{"formula": "Bi6O8ICl", "sg": "I4/mmm, tetragonal", "xc": "MACE-MPA-0 (machine-learned potential)", "transverse speed of sound in a polycrystal [km/s]": 1.782, "elastic Debye temperature [K]": 222.2}
{"formula": "In4Ga4SeSTe6", "sg": "Pm", "xc": "PET-MAD-S 1.6 (machine-learned potential)", "transverse speed of sound in a polycrystal [km/s]": 1.673, "elastic Debye temperature [K]": 187.0}
{"formula": "LiFeHfTiO6", "sg": "R3, rhombohedral", "xc": "GGA-PBEsol", "transverse speed of sound in a polycrystal [km/s]": 3.073, "elastic Debye temperature [K]": 466.6}
{"formula": "Ag6CuPt7", "sg": "Amm2", "xc": "MACE-MPA-0 (machine-learned potential)", "transverse speed of sound in a polycrystal [km/s]": 1.772, "elastic Debye temperature [K]": 234.2}